DFT results

Compound & Symmetry & Method & Longitudinal speed of sound in a polycrystal [km/s] & Transverse speed of sound in a polycrystal [km/s] & Elastic Debye temperature [K] \\
\hline
tetragonal GaBSi$_4$P$_2$ & I$\bar{4}$ & r2SCAN & 8.332 & 5.152 & 652.2 \\